Calculations on a Hf-on-Zn substitution in spinel Ga2O4Zn in Fd-3m, no. 227 (1 in every 8 substituted) with PBEsol yield a calculated largest spacing between adjacent energy levels near the Fermi level of 2.271 eV and a calculated HOMO-LUMO gap of 0.000 eV.
Calculations on a Cd-on-Ti substitution in O3RuTi in P21/m, no. 11 (1 in every 8 substituted) with HSE06 (remark: doubtful: the run may have ended in a false, metastable or unconverged electronic or spin state) yield a calculated largest spacing between adjacent energy levels near the Fermi level of 1.235 eV, a calculated HOMO-LUMO gap of 0.458 eV, a total spin magnetic moment of the cell of 0.000 Bohr magnetons and a maximum atom-resolved spin moment of 0.810 Bohr magnetons.
With PBEsol+U, we obtain for a neutral vacancy on the O sublattice (site 2 of 4) in BaO6PbTi2 in Amm2, no. 38 (30-atom simulation cell) a calculated largest spacing between adjacent energy levels near the Fermi level of 1.637 eV and a calculated HOMO-LUMO gap of 0.528 eV.
With HISS, we obtain for P substituting for O (next to 2 Mg) in MgAc2O4 in I4/mmm (1 in 20) a calculated largest spacing between adjacent energy levels near the Fermi level of 2.574 eV, a calculated HOMO-LUMO gap of 2.574 eV, a total spin magnetic moment of the cell of 1 Bohr magnetons and a maximum atom-resolved spin moment of 0.433 Bohr magnetons.